zinc-blende ZnS, Br diffusing interstitially, 1- charge state by RPA+ on r2SCAN's orbitals (remark: this method missed its lab check) => activation energy for 3D migration 0.39 eV
ZnO, Na migration by the vacancy mechanism, wurtzite, on Zn's site, paired with a vacancy of Zn, charge -3 by RPA+ on r2SCAN's orbitals (remark: The guest and the vacancy have formal charges of one sign, so they may repel, and be kept together only by the definition; this method missed its lab check) => (0 0 1) in-plane migration barrier 1.24 eV
hexagonal BN, H diffusing interstitially, 1- charge state by CCSD(T) embedded in RPA+ (remark: this method missed its lab check) => (0 0 1) in-plane migration barrier 0.44 eV
A15 V3Ge, vanadium vacancy migration, path: the easiest by r2SCAN on a learned potential's paths => migration energy barrier 0.76 eV
4H-SiC, vacancy-assisted diffusion of substitutional B on Si sites, 2- charge state, unpaired electrons: 3 by DFT-r2SCAN => energy barrier for migration within the (0 0 1) plane 3.39 eV, highest transition-state energy among solute hops 3.27 eV, activation barrier for 3D migration (upper bound) 4.21 eV
chalcopyrite InAgS2, Ag vacancy migration, ion charge: 1, path: the easiest by HSE06 on a learned potential's paths => migration energy barrier 0.60 eV
β-Ga2O3, Ag diffusing interstitially, 1+ charge state by RPA+ on r2SCAN's orbitals (remark: this method missed its lab check) => barrier height for migration in the [0 1 0] direction 0.06 eV
ordered zinc-blende Si0.5Ge0.5, Pd diffusing interstitially, neutral charge state by RPA+ on HSE06's orbitals => activation energy for 3D migration 0.26 eV
anatase TiO2, As diffusing interstitially, 5+ charge state by DFT-HSE06 => migration barrier for 3D diffusion 1.86 eV
rhombohedral ordered LiTa0.25Nb0.75O3 in R3, no. 146, Li vacancy migration, ion charge: 1, path: the easiest by HSE06 on a learned potential's paths => migration energy barrier 1.19 eV
bixbyite Sc2O3, Sc vacancy migration, 3- charge state by DFT-HSE06 (remark: not checked against measurements) => activation energy for one hop over the second-shortest distance (3.26 Å) 2.66 eV
MgO, Ti diffusing interstitially, 4+ charge state by DFT-HSE06 (remark: In r2SCAN another form that isn't compact lies up to 0.3 eV below the one that the barrier counts from) => migration barrier for 3D diffusion 2.42 eV
trigonal Mo2C in P-31m, no. 162, Mo vacancy migration, path: the easiest by r2SCAN on a learned potential's paths => migration energy barrier 2.25 eV
Si, Fe diffusing interstitially, neutral charge state, unpaired electrons: 2 by CCSD(T) embedded in RPA+ (remark: The program warned of embedding_open_shell_cut) => activation energy for 3D migration 0.82 eV
zinc-blende BAs, N diffusing interstitially, 1+ charge state by DFT-r2SCAN => migration barrier for 3D diffusion 1.45 eV
BeO in P63mc, Co migration by the interstitial mechanism, wurtzite, charge +1, unpaired electrons: 2 by DFT-r2SCAN => energy barrier for migration within the (0 0 1) plane 0.98 eV, activation barrier for 3D migration (upper bound) 1.40 eV
α-quartz SiO2, Ga diffusing interstitially, 3+ charge state by CCSD(T) embedded in RPA+ (remark: this method missed its lab check) => barrier height for migration in the [0 0 1] direction 0.18 eV
orthorhombic YF3, H diffusing interstitially, 1+ charge state by DFT-HSE06 (remark: this method missed its lab check) => (0 1 0) in-plane migration barrier 0.41 eV
HfZrO4 in Pc, Cu migration by the interstitial mechanism, ordered ferroelectric, charge +1 by DFT-r2SCAN => ΔE_m ([1 0 0] direction) 1.08 eV, activation barrier for migration along the (0 1 0) plane (upper bound) 1.59 eV, activation barrier for 3D migration (upper bound) 2.60 eV
hexagonal La2O3, H diffusing interstitially, 1- charge state by RPA+ on HSE06's orbitals (remark: this method missed its lab check) => (0 0 1) in-plane migration barrier 1.36 eV
Si2N2O, Zn migration by the interstitial mechanism, orthorhombic, charge +2 by DFT-HSE06 (remark: this method missed its lab check) => barrier height for migration in the [0 0 1] direction 0.60 eV
Ni2SiO4 spinel, Ni vacancy migration, ion charge: 2, path: the easiest by r2SCAN+U on a learned potential's paths => migration energy barrier 1.11 eV
rhombohedral LaGaO3 in R-3c, La migration by the vacancy mechanism, charge: 3, path: the easiest by r2SCAN on a learned potential's paths => migration energy barrier 3.57 eV
ordered zinc-blende In0.5Ga0.5As, Cl diffusing interstitially, 1- charge state by DFT-HSE06 (remark: The lowest form's or the saddle's largest moves, in the smaller cell and then in HSE06, add up to over 0.8 Å, so HSE06's value is less sure; not checked against measurements) => (0 0 1) in-plane migration barrier 0.54 eV
KBr, Br migration by the vacancy mechanism, rock-salt, charge +1 by CCSD(T) embedded in RPA+ => hopping barrier ΔE_m for the shortest site-to-site jump (4.67 Å) 0.72 eV
AlN, H diffusing interstitially, 1+ charge state by RPA+ on r2SCAN's orbitals (remark: this method missed its lab check) => (0 0 1) in-plane migration barrier 0.89 eV
corundum Al2O3, vacancy-assisted diffusion of substitutional F on O sites, 3+ charge state by DFT-r2SCAN (remark: The guest and the vacancy have formal charges of one sign, so they may repel, and be kept together only by the definition; this method missed its lab check) => activation energy for 3D migration 1.55 eV
GaN, vacancy-assisted diffusion of substitutional Al on Ga sites, 3- charge state by DFT-HSE06 => energy barrier for migration within the (0 0 1) plane 2.28 eV, highest transition-state energy among solute hops 2.28 eV
orthorhombic Sc2S3 in Fddd, no. 70, Sc vacancy migration, ion charge: 3, path: the easiest by r2SCAN on a learned potential's paths => migration energy barrier 1.12 eV
CdTe, He diffusing interstitially, neutral charge state by RPA+ on HSE06's orbitals (remark: this method missed its lab check) => activation energy for 3D migration 0.41 eV
monoclinic ZrO2, Al diffusing interstitially, 3+ charge state by CCSD(T) embedded in RPA+ (remark: this method missed its lab check) => (1 0 0) in-plane migration barrier 2.44 eV
bulk 2H-MoS2, Li diffusing interstitially, 1+ charge state by DFT-r2SCAN => energy barrier for migration within the (0 0 1) plane 0.53 eV